According to r²SCAN+rVV10, triclinic C20H14CdO10 (P-1) has an E(VB) − E(VB−1) of 0.07 eV. According to DFT-r2SCAN, rhombohedral RbDyO2 (R-3m) has an E(VB) − E(VB−1) of 0.00 eV.